Calculated properties

crystal  symmetry  method  result
hexagonal zirconium tantalum gallium carbide ZrTa₂GaC₂  P6₃mc  DFT (PBEsol)  electronic density of states near the Fermi level (within about 0.4 eV) 0.304 states/eV per atom; isotropic shear modulus μ (Hill approximation) 134.5 GPa; Young's modulus (Voigt–Reuss–Hill average) 331.0 GPa; single-crystal elastic constant C11 387.4 GPa; single-crystal elastic constant C12 97.32 GPa; single-crystal elastic constant C13 139.5 GPa
orthorhombic tantalum zirconium carbide Ta₃ZrC₄  Pmmm  SOGGA  ΔE_f -0.75 eV/atom
tetragonal PRu₂SiSr  I4mm  DFT (PBEsol)  electronic density of states near the Fermi level (within about 0.2 eV) 0.453 states/eV per atom; isotropic shear modulus μ (Hill approximation) 76.23 GPa; Young's modulus (Voigt–Reuss–Hill average) 180.5 GPa; single-crystal elastic constant C11 249.1 GPa; single-crystal elastic constant C12 97.89 GPa; single-crystal elastic constant C13 47.52 GPa
Nb2Ta4Mo3  P-3m1  DFT (r2SCAN)  volume per atom 17.1 Å3/atom